DFT results

Compound & Symmetry & Theory & Remark & Total magnetic moment per atom [μB per atom] \\
\hline
triclinic KZn2Po2 & No. 1 & DFT-r2SCAN & - & 0.00 \\
orthorhombic Bi2SnS5 & No. 62 & r²SCAN+rVV10 & - & 0.00 \\
triclinic BaBiCuF7 & No. 1 & DFT-r2SCAN & - & 0.00 \\
cubic Co2P (dicobalt phosphide) & No. 225 & r²SCAN+rVV10 & - & 0.00 \\
trigonal Sc6Zr3Ru4Cd2Zn3 & No. 164 & r²SCAN+rVV10 & - & 0.00 \\
tetragonal VCu2Au & No. 129 & DFT-r2SCAN & the magnetic order is undecided & 0.00 \\
tetragonal Cu2ZnGe2 & No. 141 & DFT-r2SCAN & - & 0.00 \\
orthorhombic PtOF2 & No. 65 & r²SCAN+rVV10 & - & 0.00 \\